1. C–Rb pair (neutral atoms, isolated), lowest electronic state found, head-on collision, by centre-of-mass energy: scalar-relativistic CCSD(T) (remark: not checked against measurements) distance of closest approach r0 at E = 1000 eV 0.390 Å, distance of closest approach r0 at E = 3000 eV 0.2417 Å
2. hydroxylated monoclinic ZrO2(-111), with 4.5 bridging OH per nm², carrying the product of O-H* + MoO2Cl2 → O-MoO2Cl* + HCl, reaction MoO2Cl* + H2 → (MoO2Cl·H2)* (with its H-H bond parted), 1.33 nm² cell: r²SCAN+rVV10 (remark: not checked against measurements; a structure isn't fully relaxed; the precursor's own reaction is doubtful) ΔE_rxn (separated reactants → adsorbed products) 0.10 eV